DFT results

Formula & Symmetry & System & Functional & Result \\
\hline
BaAg2O2 & I41/amd & - & r2SCAN & effective mass of electrons in the (001) plane 2.1 m₀; m$_e$* along c 0.38 m₀ \\
lakargiite (calcium zirconate) & - & - & r2SCAN & stiffness coefficient c$_{11}$ 311 GPa; stiffness coefficient c$_{12}$ 91.2 GPa; stiffness coefficient c$_{13}$ 118 GPa; stiffness coefficient c$_{22}$ 293 GPa; stiffness coefficient c$_{23}$ 90.8 GPa; stiffness coefficient c$_{33}$ 269 GPa \\
Ba$_3$Ag$_4$Ga$_2$ & C2/m, monoclinic & - & r2SCAN & average partial charge on barium by Bader partitioning 1.25 e; average partial charge on silver by Bader partitioning -0.69 e; average partial charge on gallium by Bader partitioning -0.50 e \\
CaVO$_3$ & P$\bar{1}$, triclinic & - & r2SCAN+U & calculated E$_g$ 1.31 eV \\
Ta4InSiC2 & P-6m2 & - & r2SCAN & ΔH$_f$ -0.51 eV/atom \\
Mg2CdO3 & P-3m1 & - & HSE06 & calculated minimum direct band gap 3.81 eV; calculated E$_g$ (with SOC) 3.65 eV \\
KEu$_2$Cd$_2$Sb$_3$ & Pnma, orthorhombic & 151Eu Mössbauer spectrum & r2SCAN+rVV10 & mean IS (vs. EuF$_3$) -11.3 mm/s \\
SrCa6Mg & R-3m & - & r2SCAN & average partial charge on strontium by Bader partitioning 1.01 e; average partial charge on calcium by Bader partitioning 0.19 e; average partial charge on magnesium by Bader partitioning -2.16 e \\
calcium selenate & Cmce, orthorhombic & - & r2SCAN & m$_e$* along c 0.53 m₀; m$_e$* along a 0.58 m₀; electron mass parallel to the b-axis 0.67 m₀ \\
Nb$_2$VW & Fm$\bar{3}$m, cubic & - & r2SCAN & interband contribution to ε$_2$ at 3 eV 20; interband contribution to ε$_2$ at 5 eV 17 \\
Rb$_5$CuAs$_2$ & P6$_3$/mmc, hexagonal & - & r2SCAN+rVV10 shifted to the HSE06 gap & long-wavelength refractive index 2.43; electronic contribution to the dielectric constant 5.93; 589 nm refractive index 3.23; birefringence Δn at long wavelengths 0.436; 589 nm birefringence 1.282; threshold energy for direct absorption of 1 per micrometer 1.46 eV \\
Pt4SnSb3 & Pmm2 & - & r2SCAN & ΔH$_f$ -0.48 eV/atom \\
Ni2HfSb & P63/mmc & - & r2SCAN & principal EFG component V$_{zz}$ at the Ni site -3.10 ×10²¹ V/m²; EFG asymmetry parameter η at the Ni site 0.00; Ni quadrupolar coupling magnitude 12.1 MHz; highest ν$_{NQR}$(Ni) 6.07 MHz; principal EFG component V$_{zz}$ at the Hf site -5.13 ×10²¹ V/m²; EFG asymmetry parameter η at the Hf site 0.00 \\
LiSi$_2$BO$_6$ & P2$_1$, monoclinic & - & r2SCAN & average partial charge on lithium by Bader partitioning 0.91 e; average partial charge on silicon by Bader partitioning 3.35 e; average partial charge on boron by Bader partitioning 2.46 e; average partial charge on oxygen by Bader partitioning -1.68 e \\
Sr$_3$Pd$_{20}$P$_6$ & Fm$\bar{3}$m, cubic & - & r2SCAN & number of electrons in occupied 4d states per Pd atom 9.3; occupied Pd 4d band centre relative to E$_F$ -3.22 eV; number of electrons in occupied 3p states per P atom 3.6; occupied P 3p band centre relative to E$_F$ -5.34 eV \\
Th2PuO6 & P-3m1 & - & r2SCAN+U & shortest Pu–O bond length 2.35 Å; shortest Th–O bond length 2.40 Å \\